Computed values

With DFT-r2SCAN, we obtain for LaMg9Ag2 (#141) a R at λ = 450 nm of 64 %, a R at λ = 550 nm of 67 %, a R at λ = 633 nm of 73 % and a R at λ = 650 nm of 74 %.
With DFT-r2SCAN, we obtain for ordered ZnSiAs0.5P1.5 (#5) an average Bader volume per Zn atom of 14.5 Å^3, an average Bader volume per Si atom of 9.7 Å^3, an average Bader volume per As atom of 27.7 Å^3 and an average Bader volume per P atom of 26.6 Å^3.
Calculations on Hf5ZnSb3 (#193) with DFT-r2SCAN yield a R at λ = 450 nm of 48 %, a R at λ = 550 nm of 52 %, a R at λ = 633 nm of 56 % and a R at λ = 650 nm of 55 %.
With r²SCAN+U, we obtain for CrMoF6 (#148) an absolute value of the nuclear quadrupole coupling constant of molybdenum of 0.421 MHz, a highest NQR transition frequency for Mo of 0.126 MHz, a fluorine electric field gradient (V_zz) of 12.0 ×10²¹ V/m² and a η_Q(F) of 0.29.
Calculations on CuScSnSe3 (#11) with DFT-r2SCAN yield a theoretical derivative of the smallest direct gap with respect to ln V of -0.42 eV and a bulk modulus B of 42.5 GPa.
With DFT-r2SCAN, we obtain for Ca8Ga2Si (#12) a Ca–Ga nearest-neighbor distance of 3.03 Å and a Ca–Si nearest-neighbor distance of 3.09 Å.
Calculations on CaNiIrP2 (#119) with DFT-r2SCAN yield an absolute value of the nuclear quadrupole coupling constant of nickel of 12.5 MHz, a highest NQR transition frequency for Ni of 6.26 MHz, a phosphorus electric field gradient (V_zz) of 4.59 ×10²¹ V/m² and a η_Q(P) of 0.06.
With r²SCAN+rVV10, we obtain for Ba2PtSbN (P4/mmm) a V/N of 27.4 Å³/atom.
Calculations on AgBi3O6 (#36) with DFT-r2SCAN yield a silver electric field gradient (V_zz) of 5.79 ×10²¹ V/m² and a η_Q(Ag) of 0.13.
With r²SCAN+rVV10, we obtain for AgCuSnTe3 (#11) an Ag-4d N(E_F) per eV per Ag atom of 0.13, a Cu-3d N(E_F) per eV per Cu atom of 0.21, a Sn-5s N(E_F) per eV per Sn atom of 0.19, a Sn-5p N(E_F) per eV per Sn atom of 0.24, a Te-5s N(E_F) per eV per Te atom of 0.018 and a Te-5p N(E_F) per eV per Te atom of 0.61.
Calculations on Mg3In2S6 (#156) with r²SCAN+rVV10 yield a splitting of the top two valence bands of 0.12 eV.
With DFT-r2SCAN, we obtain for RbSr(BH4)3 (#33) a ⟨q_Bader⟩(Rb) of 0.89 e, a ⟨q_Bader⟩(Sr) of 1.63 e, a ⟨q_Bader⟩(B) of 1.78 e and a ⟨q_Bader⟩(H) of -0.66 e.
Calculations on pyrite-type RhS2 with DFT-r2SCAN yield an average Bader volume per Rh atom of 14.6 Å^3 and an average Bader volume per S atom of 16.3 Å^3.
With r²SCAN+rVV10 shifted to the HSE06 gap, we obtain for C14H16N10O8S2 (P-1) an absorption threshold for vertical transitions at α = 1 μm⁻¹ of 3.30 eV, a theoretical absorption threshold measured from the band-gap energy of 0.18 eV, an absorption threshold for vertical transitions at α = 10 μm⁻¹ of 3.62 eV, a coefficient of direct absorption for 589 nm light of 0.00 per μm and a theoretical maximum power conversion efficiency of a 0.5 μm thick solar cell from direct absorption of 2.1 %.
Calculations on Ca3Pt2Si4 (#12) with DFT-r2SCAN yield an unscreened free-electron (Drude) plasma energy of 3.91 eV, a lowest bare plasma energy over all polarisations of 2.67 eV, a lowest bulk plasmon energy of 15.10 eV, a localized surface plasmon resonance quality factor −ε_1/ε_2 at 633 nm of 0.15, a solar energy absorption of an opaque layer of 48 % and a luminous transmittance of a 10 nm thick film of 38 %.
Calculations on CuIn2Se3I (Cm) with r²SCAN+rVV10 shifted to the HSE06 gap yield a theoretical absorption threshold measured from the band-gap energy of 0.09 eV, an absorption threshold for vertical transitions at α = 10 μm⁻¹ of 2.28 eV, a coefficient of direct absorption for 589 nm light of 6.3 per μm and a theoretical maximum power conversion efficiency of a 0.5 μm thick solar cell from direct absorption of 30.4 %.
Calculations on Hf2ZnIn (P4/mmm) with DFT-r2SCAN yield a worst-axis resistivity scaling figure of merit ρ_0 × λ of 20.4 ×10⁻¹⁶ Ω m².
Calculations on Cu7Al3 (#12) with DFT-r2SCAN yield a real dielectric function ε_1(633 nm) of -4.3 and a dielectric loss factor ε″ at 633 nm wavelength of 10.
Calculations on HfTi2Rh (#123) with DFT-r2SCAN yield a N(E_F) of 1.11 per eV per atom.
With DFT-HSE06, we obtain for Ce2SmY3N6 (#12) (remark: 4f levels left out) a theoretical band gap of 0.00 eV.
With DFT-r2SCAN, we obtain for Ta4Rh3Pd9 (#187) a Fermi-level DOS including spin-orbit effects of 0.28 per eV per atom.
Calculations on ordered InSn0.5Si0.5P2 (#42) with DFT-r2SCAN yield a real dielectric function ε_1(633 nm) of 7.2 and a dielectric loss factor ε″ at 633 nm wavelength of 10.
Calculations on MnVS3 (#11) with DFT-r2SCAN yield a N(E_F) of 0.34 per eV per atom.
Calculations on Pd8GeAs2 (#12) with DFT-r2SCAN (remark: metallic, and in good metals electrons carry most of the heat) yield a ratio of bulk to shear moduli (K/G) of 5.27, a P-wave velocity V_P of 4.32 km/s, a transverse wave speed c_T of 1.68 km/s, a Debye-averaged speed of sound of 1.91 km/s, a Debye temperature of 229 K and a minimum lattice thermal conductivity of 0.69 W m-1 K-1.